Computed values

orthorhombic Tl2Ga2SeTe3 [Pma2] was studied in WC (remark: doubtful: it includes the strain energy of another functional's geometry), where its ΔE relative to the Fmm2 configuration equals 0.254 meV/atom.
Within r2SCAN+SOC, tetragonal Li3PS2Se2 [P-42m] (Cmm2 site ordering, fraction of unlike pairs = 57%) (remark: doubtful: it includes the strain energy of another functional's geometry) is found to have a ΔE relative to the Fmm2 configuration of -20.76 meV/atom.